DFT results

amorphous Ga-Zn oxide (Ga:Zn = 5:1), Ga atom (bonded to 5 O; 3.54 Å from the defect) at an O vacancy holding two H (charge 0; as two H on metals; the missing O was bonded to 3 Ga; nearest metals Ga at 1.7 Å, Ga at 1.9 Å, Ga at 2.1 Å, Zn at 2.9 Å and Ga at 3.0 Å) by LAK on r2SCAN geometries (remark: such values missed their lab check; a learned potential made the glass; the sign means little, as η is near 1) -> ⁷¹Ga QCC (C_Q) 18.6 MHz
AlBrI2 adsorbed on Al-terminated D023-ZrAl3(110) by optB88-vdW//rev-vdW-DF2 (remark: the same calculation in rev-vdW-DF2 missed its lab check; some starts fell apart, so it may be short-lived) -> adsorption energy E_ads (negative = bound) -2.52 eV, ΔEf [Al(s), HBr(g), HI(g), H2(g) reference] -5.57 eV